Simulation summary

Calculations on V2Ti2CN (Pm) with r2SCAN yield a resistivity at 300 K of 59.0 μΩ cm.
With r2SCAN+D3(BJ), we obtain for SrCaLi2HfSe5 (Cm) a formation energy of -1.83 eV/atom.
With PBEsol, we obtain for tantalum digermanide (Fddd) a formation energy of -0.27 eV/atom.
Calculations on ordered Sn0.25Si0.75O2 (Cmmm) (at the lattice parameters of GeSi3O8) with HSE06 yield a calculated smallest direct gap of 6.666 eV.
Calculations on MoPt5 (P-62m) with r2SCAN+SOC yield a density of states within about 0.2 eV of the Fermi level of 1.057 states/eV per atom.
Calculations on Cu7Si (Fm-3m) with MACE-MPA-0 (machine-learned potential) yield a volume of 11.9 Å³/atom.
Calculations on ordered Sn0.25Si0.25Ge0.5SSe (C2/m) with rVV10 yield a formation energy of -0.28 eV/atom.
Calculations on TiPtSi (F-43m) (at 4 GPa) with PET-OMAD-S (machine-learned potential) yield a volume of 16.3 Å³/atom.
With PBEsol, we obtain for BaMgAu2Ga2 (P-3m1) a density of states within about 0.2 eV of the Fermi level of 0.464 states/eV per atom, a Drude plasma energy (mean over directions) of 4.914 eV, a Drude plasma energy (in the basal plane) of 5.952 eV, a resistivity times mean free path, ρλ (mean over directions) of 15.24 10⁻¹⁶ Ω m² and a resistivity times mean free path, ρλ (in the basal plane) of 10.54 10⁻¹⁶ Ω m².
With PET-OMat-S (machine-learned potential), we obtain for InAlP2 (I-42d) (+3% biaxial strain in the (001) plane) a lowest optical phonon at the zone centre (negative if imaginary) of 85.30 cm⁻¹.
Calculations on SbS (P-3m1) with PET-OMat-S+D3(BJ) (machine-learned potential) (remark: without LO-TO splitting) yield a highest zone-center phonon of 263 cm-1.
Calculations on TiAlC2 (P4/mmm) with RPA@r2SCAN yield a formation energy of -0.14 eV/atom.
With r2SCAN+D3(BJ)-ATM, we obtain for ordered MgZn0.5Cd0.5HfO4 (Imm2) a formation energy of -2.86 eV/atom.
Calculations on NaRuF6 (R-3) (+1% equibiaxial strain in (0001), other strain components zero) with PBEsol+DMFT yield a calculated band gap of 0.00 eV.
With PBEsol, we obtain for ordered Na3InAs1.5P0.5 (Cm) an electron effective mass of 0.07 m_e.
With mBJ, we obtain for magnesium telluride (R3m) (at 2 GPa) a calculated smallest direct gap of 3.741 eV. In the lab, MgTe (zincblende, F-43m) at ambient pressure shows a band gap of 3.4 eV (direct, low temperature).